According to LDA, HfO2 (Pca2₁) doped with Si at 6.25% of the cation sublattice (biaxially strained (0%) (111) film, one Hf30Si2O64 special quasi-random supercell, monodomain state, direction 1 the long axis and direction 3 the polar axis, with P measured from fluorite) (remark: not checked against measurements) has an elastic constant C44 of 88 GPa, an elastic constant C55 of 66 GPa and an elastic constant C66 of 111 GPa. According to HSE06, samarium-doped ZrO2 in the polar Pca2_1 phase, Sm on 6.25% of cation sites with compensating V_O on 1.56% of O sites (at zero stress, single quasirandom Zr30Sm2O63 supercell without domain walls, tensor axes: 1 long axis, 3 along P (P = 0 in fluorite)) (remark: not checked against measurements) has an elastic constant C44 of 83 GPa, an elastic constant C55 of 69 GPa and an elastic constant C66 of 105 GPa. According to LDA, beryllium-doped ZrO2 in the polar Pca2_1 phase, Be on 3.12% of cation sites with compensating V_O on 1.56% of O sites (biaxially strained (+2%) (001) film, one Zr31BeO63 special quasi-random supercell, monodomain state, direction 1 the long axis and direction 3 the polar axis, with P measured from fluorite) (remark: not checked against measurements) has an elastic constant C44 of 76 GPa, an elastic constant C55 of 62 GPa and an elastic constant C66 of 96 GPa. According to PBEsol, dysprosium-doped ZrO2 in the polar Pca2_1 phase, Dy on 12.5% of cation sites with compensating V_O on 3.12% of O sites (at zero stress, single quasirandom Zr28Dy4O62 supercell without domain walls, tensor axes: 1 long axis, 3 along P (P = 0 in fluorite)) (remark: not checked against measurements; a more distorted form of the stress-free polar phase is lower) has an elastic constant C44 of 66 GPa, an elastic constant C55 of 65 GPa and an elastic constant C66 of 95 GPa.